Simulation summary

Formula	Symmetry	Functional	Result
Y3RhIr2In2Sn	Amm2	r2SCAN	number of electrons in occupied 4d states per Y atom 2.0; occupied Y 4d band center relative to the Fermi level -2.58 eV; number of electrons in occupied 4d states per Rh atom 8.5; occupied Rh 4d band center relative to the Fermi level -2.35 eV; number of electrons in occupied 5d states per Ir atom 8.2; occupied Ir 5d band center relative to the Fermi level -2.36 eV
F1 Mn4 O7	P1, triclinic	HSE06	theoretical E_gap 0.87 eV
In1 Y1 Zr2	Cmcm, orthorhombic	r2SCAN	Re εr at 633 nm wavelength -2.6; optical dielectric constant (imaginary part, 633 nm) 13
La1 O12 Y7	I212121, orthorhombic	r2SCAN	average Bader charge of La 2.09 e; average Bader charge of Y 2.21 e; average Bader charge of O -1.46 e
Bi1 Mg2 Mn1 O6	R3, rhombohedral	r2SCAN+U shifted to the HSE06 gap	n(E ⊥ c) at 589 nm 2.91; real part of the refractive index for E ∥ c at 589 nm 3.00
O1 Pd1 Sc2 Y1	P4/mmm, tetragonal	r2SCAN	Sc–O nearest-neighbor distance 2.16 Å; Y–O nearest-neighbor distance 2.38 Å; Y–Pd nearest-neighbor distance 3.05 Å
As2 O8 Tl2 Zr1	P-3, trigonal	r2SCAN	As–O nearest-neighbor distance 1.67 Å; Zr–O nearest-neighbor distance 2.09 Å; Tl–O nearest-neighbor distance 2.70 Å
Er5 In4 Pd2	Pbam, orthorhombic	r2SCAN	number of electrons in occupied 5d states per Er atom 2.1; occupied Er 5d band center relative to the Fermi level -2.30 eV; number of electrons in occupied 4d states per Pd atom 9.2; occupied Pd 4d band center relative to the Fermi level -3.76 eV; number of electrons in occupied 5s states per In atom 1.1; occupied In 5s band center relative to the Fermi level -5.88 eV